Simulation summary

gaseous InBr2I, name: dibromoiodoindium
functional: binary-encounter-Bethe (BEB) theory on Hartree-Fock orbitals with an ωB97M-V threshold
remark: not checked against measurements
maximum total electron-impact ionization cross section: 16.0 Å²
position of the maximum in the electron ionisation cross-section: 62 eV

gaseous Bi(NH2), name: amidobismuth
functional: binary-encounter-Bethe (BEB) theory on Hartree-Fock orbitals with an ωB97M-V threshold
remark: not checked against measurements
maximum total electron-impact ionization cross section: 7.77 Å²
position of the maximum in the electron ionisation cross-section: 56 eV

gaseous Rh(OH)3, name: trihydroxorhodium
functional: binary-encounter-Bethe (BEB) theory on Hartree-Fock orbitals with an ωB97M-V threshold
remark: not checked against measurements; Hartree-Fock's electronic state may differ from DFT's
maximum total electron-impact ionization cross section: 9.86 Å²
position of the maximum in the electron ionisation cross-section: 96 eV

gaseous SnH2F, name: fluorodihydridotin
functional: binary-encounter-Bethe (BEB) theory on Hartree-Fock orbitals with an ωB97M-V threshold
maximum total electron-impact ionization cross section: 5.35 Å²

gaseous GaI3, name: gallium triiodide
functional: binary-encounter-Bethe (BEB) theory on Hartree-Fock orbitals with an ωB97M-V threshold
remark: not checked against measurements
maximum total electron-impact ionization cross section: 17.7 Å²
position of the maximum in the electron ionisation cross-section: 56 eV

gaseous SiHCl2Br, name: bromodichlorosilane
functional: binary-encounter-Bethe (BEB) theory on Hartree-Fock orbitals with an ωB97M-V threshold
remark: not checked against measurements
maximum total electron-impact ionization cross section: 12.6 Å²
position of the maximum in the electron ionisation cross-section: 68 eV

gaseous SnF(OH), name: fluoro(hydroxo)tin
functional: binary-encounter-Bethe (BEB) theory on Hartree-Fock orbitals with an ωB97M-V threshold
remark: not checked against measurements
maximum total electron-impact ionization cross section: 6.09 Å²
position of the maximum in the electron ionisation cross-section: 84 eV

gaseous Ru(EtCp)Me(CO)2, name: dicarbonyl(ethylcyclopentadienyl)(methyl)ruthenium
functional: binary-encounter-Bethe (BEB) theory on Hartree-Fock orbitals with an ωB97M-V threshold
remark: not checked against measurements; Hartree-Fock's electronic state may differ from DFT's
maximum total electron-impact ionization cross section: 28.2 Å²
position of the maximum in the electron ionisation cross-section: 80 eV

gaseous Mo(NtBu)H, name: (tert-butylimido)hydridomolybdenum
functional: binary-encounter-Bethe (BEB) theory on Hartree-Fock orbitals with an ωB97M-V threshold
remark: not checked against measurements; Hartree-Fock's electronic state may differ from DFT's
maximum total electron-impact ionization cross section: 17.8 Å²
position of the maximum in the electron ionisation cross-section: 74 eV

gaseous Sc(NH2)2, name: diamidoscandium
functional: binary-encounter-Bethe (BEB) theory on Hartree-Fock orbitals with an ωB97M-V threshold
remark: not checked against measurements; Hartree-Fock's electronic state may differ from DFT's
maximum total electron-impact ionization cross section: 9.69 Å²
position of the maximum in the electron ionisation cross-section: 67 eV

gaseous HfF4(thf), name: tetrafluoro(tetrahydrofuran)hafnium
functional: binary-encounter-Bethe (BEB) theory on Hartree-Fock orbitals with an ωB97M-V threshold
remark: not checked against measurements; Hartree-Fock's electronic state may differ from DFT's
maximum total electron-impact ionization cross section: 16.9 Å²
position of the maximum in the electron ionisation cross-section: 101 eV

gaseous GeF4(SMe2), name: (dimethyl sulfide)tetrafluorogermanium
functional: binary-encounter-Bethe (BEB) theory on Hartree-Fock orbitals with an ωB97M-V threshold
remark: not checked against measurements
maximum total electron-impact ionization cross section: 14.0 Å²
position of the maximum in the electron ionisation cross-section: 95 eV

gaseous HOCO, name: hydroxyformyl radical
functional: binary-encounter-Bethe (BEB) theory on Hartree-Fock orbitals with an ωB97M-V threshold
maximum total electron-impact ionization cross section: 4.42 Å²

gaseous SnH2Ph, name: dihydrido(phenyl)tin
functional: binary-encounter-Bethe (BEB) theory on Hartree-Fock orbitals with an ωB97M-V threshold
remark: not checked against measurements
maximum total electron-impact ionization cross section: 17.2 Å²
position of the maximum in the electron ionisation cross-section: 68 eV

gaseous InBr2, name: indium dibromide
functional: binary-encounter-Bethe (BEB) theory on Hartree-Fock orbitals with an ωB97M-V threshold
remark: not checked against measurements
maximum total electron-impact ionization cross section: 11.8 Å²
position of the maximum in the electron ionisation cross-section: 64 eV

gaseous GeCl4(NHMe2), name: tetrachloro(dimethylamine)germanium
functional: binary-encounter-Bethe (BEB) theory on Hartree-Fock orbitals with an ωB97M-V threshold
remark: not checked against measurements
maximum total electron-impact ionization cross section: 22.7 Å²
position of the maximum in the electron ionisation cross-section: 72 eV

gaseous Ru(dmae)2, name: bis(2-dimethylaminoethoxo)ruthenium
functional: binary-encounter-Bethe (BEB) theory on Hartree-Fock orbitals with an ωB97M-V threshold
remark: not checked against measurements; Hartree-Fock's electronic state may differ from DFT's; a ground state's spin is unsure
maximum total electron-impact ionization cross section: 34.3 Å²
position of the maximum in the electron ionisation cross-section: 80 eV

gaseous SbH3, name: antimony trihydride
functional: binary-encounter-Bethe (BEB) theory on Hartree-Fock orbitals with an ωB97M-V threshold
remark: not checked against measurements
maximum total electron-impact ionization cross section: 6.08 Å²
position of the maximum in the electron ionisation cross-section: 54 eV

gaseous toluene
functional: binary-encounter-Bethe (BEB) theory on Hartree-Fock orbitals with an ωB97M-V threshold
maximum total electron-impact ionization cross section: 15.4 Å²

gaseous SnMeBr2, name: dibromo(methyl)tin
functional: binary-encounter-Bethe (BEB) theory on Hartree-Fock orbitals with an ωB97M-V threshold
remark: not checked against measurements
maximum total electron-impact ionization cross section: 14.7 Å²
position of the maximum in the electron ionisation cross-section: 61 eV

gaseous SiMe(NEt2), name: (diethylamido)(methyl)silicon
functional: binary-encounter-Bethe (BEB) theory on Hartree-Fock orbitals with an ωB97M-V threshold
remark: not checked against measurements
maximum total electron-impact ionization cross section: 19.2 Å²
position of the maximum in the electron ionisation cross-section: 71 eV

gaseous Rh(acac)(C2H4), name: (acetylacetonato)(ethylene)rhodium
functional: binary-encounter-Bethe (BEB) theory on Hartree-Fock orbitals with an ωB97M-V threshold
remark: not checked against measurements; Hartree-Fock's electronic state may differ from DFT's
maximum total electron-impact ionization cross section: 25.3 Å²
position of the maximum in the electron ionisation cross-section: 80 eV

gaseous YCl2(OEt), name: dichloro(ethoxo)yttrium
functional: binary-encounter-Bethe (BEB) theory on Hartree-Fock orbitals with an ωB97M-V threshold
remark: not checked against measurements; Hartree-Fock's electronic state may differ from DFT's
maximum total electron-impact ionization cross section: 16.8 Å²
position of the maximum in the electron ionisation cross-section: 76 eV

gaseous PtBr3, name: platinum tribromide
functional: binary-encounter-Bethe (BEB) theory on Hartree-Fock orbitals with an ωB97M-V threshold
remark: not checked against measurements; Hartree-Fock's electronic state may differ from DFT's
maximum total electron-impact ionization cross section: 16.1 Å²
position of the maximum in the electron ionisation cross-section: 67 eV